Calculated properties

N on the C site neighboring Mg on the Si site in 4H-SiC (space group P6$_3$mc, no. 186) (4H polytype, charge 0, spin 1/2, on the hexagonal site of C and the quasi-cubic site of Si, about C1 symmetry, nucleus: Mg with 3 C at 2.06 to 2.18 Å and 1 N at 2.07 Å, part of the defect, 2.18 Å from the atom with the most spin) was studied in DD-PBE0 on HSE06 geometries, where its quadrupole coupling eQVzz/h of ²⁵Mg equals 12.2 MHz and its net spin on the atom (in its Voronoi cell) equals 0.051 electrons.
Within PBE0-D3(BJ)//ωB97X-D3(BJ), gaseous MoCl4(NCMe) (name: (acetonitrile)tetrachloromolybdenum) (remark: not checked against measurements; the ion may have a lower form) is found to have an adiabatic electron affinity of 2.38 eV.
Within r2SCAN with HSE06 band edges, F on the Sb site in cubic Al$_8$SbAs$_7$ (space group F$\bar{4}$3m, no. 216) (ordered alloy) is found to have a transition level above valence band (+2/0) of 0.65 eV and a transition level below conduction band (+2/0) of 1.00 eV.
Within r2SCAN+rVV10, Mo on the Pb site in rock-salt PbS is found to have a Bader charge of the Mo atom (defect charge +4) of 1.70 e, a Bader charge of the Mo atom (defect charge +3) of 1.62 e, a Bader charge of the Mo atom (defect charge +2) of 1.54 e and a Bader charge of the Mo atom (defect charge +1) of 1.42 e.
F on the O site neighboring F on the O site in sapphire (Al$_2$O$_3$) (charge +1, spin 1/2, about C2 symmetry, nucleus: O with 4 Al at 1.80 to 1.99 Å, 1.8 Å from the atom with the most spin, mean of 2 alike, the lower in isotropic coupling's size of 2 such) was studied in PBEsol on HSE06 geometries (remark: this charge is never the stable one), where its isotropic ¹⁷O hyperfine coupling a equals -12.5 MHz, its axial ¹⁷O hyperfine coupling b (A∥ = a + 2b) equals -0.90 MHz, its quadrupole coupling eQVzz/h of ¹⁷O equals 2.05 MHz and its net spin on the atom (in its Voronoi cell) equals 0.005 electrons.
The band of the Si-Cl stretch of Cl bonded to Si (one mode per cell) at the reacting site before the step Cl* + H* → HCl(g) (at neighbouring atoms of two dimers in one row (Si-Cl and C-H)) on otherwise bare Si(001)-2×1 (in-plane cell area of 2.4 nm²) was studied in DFT-PBEsol, where its harmonic wavenumber equals 494 cm-1.
Within r2SCAN on HSE06 geometries, a substitutional Mg dopant neighboring a substitutional Ge dopant in cubic diamond (C) (charge -1, spin 1/2, about Cs symmetry, nucleus: C with 2 C at 1.44 Å, 1 Mg at 1.81 Å and 1 Ge at 2.01 Å, with the most spin) (remark: in a test radical the isotropic part was over 25% off the all-electron value) is found to have an isotropic ¹³C hyperfine coupling a of 160 MHz and an axial ¹³C hyperfine coupling b (A∥ = a + 2b) of 49.1 MHz.
Within DD-PBE0 on HSE06 geometries, F on O's site next to Mg on Hf's site in monoclinic HfO2 (space group P21/c) (charge 0, spin 1/2, on the O site with 3 Hf at a mean 2.08 Å, about C1 symmetry, nucleus: Mg with 1 F at 2.07 Å and 6 O at 2.13 to 2.40 Å, part of the defect, 2.17 Å from the atom with the most spin) (remark: this charge is never the stable one; the isotropic part lacks core polarization) is found to have an isotropic ²⁵Mg hyperfine coupling a of 2.10 MHz and an axial ²⁵Mg hyperfine coupling b (A∥ = a + 2b) of -0.26 MHz.
H loss from CH$_3$CH$_2$CH$_2$C* to give CH$_3$CH$_2$CHC* and H* on the Si-terminated (210) facet of HfSi (axis convention b < c < a) was studied in harmonic transition-state theory on optB88-vdW//rev-vdW-DF2 (remark: the same calculation in rev-vdW-DF2 missed its lab check on barriers), where its log10 of the forward rate constant in s⁻¹ (200 °C) equals 7.9, its log10 of the forward rate constant in s⁻¹ (300 °C) equals 8.8, its log10 of the forward rate constant in s⁻¹ (400 °C) equals 9.5 and its log10 of the backward rate constant in s⁻¹ (300 °C, per site at unit coverages) equals 9.1.
a bilayer of GaSe-type GaInS2 (S-Ga-In-S from the bottom) in AbbA BaaB stacking (atomic planes listed from the bottom, A/B/C for anions and a/b/c for cations) was studied in r2SCAN+rVV10, where its interlayer spacing between the facing atomic planes equals 3.130 Å, its interlayer shear mode of rigid layers equals 14.8 cm-1 and its interlayer breathing mode of rigid layers equals 28.7 cm-1.
Within DFT (LDA), Ca-substituted polar orthorhombic HfO$_2$ with Ca on 3.12% of cation sites, having compensating vacancies on 1.56% and uncompensated vacancies on 3.12% of its O sites (fully relaxed, single Hf$_{31}$CaO$_{61}$ SQS) (remark: not checked against measurements) is found to have a Hill bulk modulus of 223 GPa and a Hill shear modulus of 107 GPa.
sphalerite-type AlN with B and Y occupying 4.17% and 4.17% of the cation sublattice, respectively (fully relaxed, single Al$_{44}$B$_2$Y$_2$N$_{48}$ SQS) was studied in DFT (r2SCAN) (remark: not checked against measurements), where its lattice constant a equals 4.378 Å.
a short-circuited W(110)/ZrO$_2$(001)/W(110) capacitor with a polar Pca2_1 film (8 cation planes thick, bcc W strained to fit the film, abrupt single-domain model, polarization counted from cubic fluorite, with 1 O added for each outermost cation at its top interface, polarized away from the top interface) was studied in RPBE on r2SCAN+rVV10 geometries (remark: not checked against measurements; includes any change in the interface's reconstruction), where its energy change from the stoichiometric interface (relative to O2 at 0 K, uncorrected) equals -3.27 eV per O added.
oxygen interstitial (O_i) in amorphous In-Ga oxide with In:Ga = 1:2 (at a site where it relaxes in charge state 0 to a peroxide ion, with O–Ga bonds of 1.91 and 1.94 Å on one O and 1.99 and 2.03 Å on the other) was studied in DFT (r2SCAN) (remark: a learned potential made the glass; not checked against measurements, and a related check on crystals missed; a single hole may be bound too weakly; one site in one model; includes a lasting rearrangement of the glass), where its effective correlation energy U equals -0.35 eV.
Ir thermal ALD on Ir(111) with Ir(CH$_2$CHCH$_2$)$_3$ as the precursor and NH$_3$ as the co-reactant (doses: 10 Pa for 2 s then 100 Pa for 10 s, with 5 s purges) was studied in a mean-field microkinetic model on r2SCAN+rVV10//rev-vdW-DF2 (worse than guessing on published processes) (remark: this model missed its lab check; the precursor already loosens a ligand as it lands; the model has no sink for the precursor's carbon, so any that stays limits growth; unlimited, CVD-like growth from an endless supply of gas, with solid C favoured), where its net Ir growth per cycle (300 °C) equals 0.33 atoms/nm².
Within harmonic transition-state theory on RPBE//rev-vdW-DF2, the reaction SiH4* → SiH3* + H* on Co/Si-terminated CoSi2(110) (remark: it probably has a faster way to split; no saddle, as the path falls straight to the products; a reactant or product has no intact minimum) is found to have a log10 of the backward rate constant in s⁻¹ (300 °C, per site at unit coverages) of 8.2.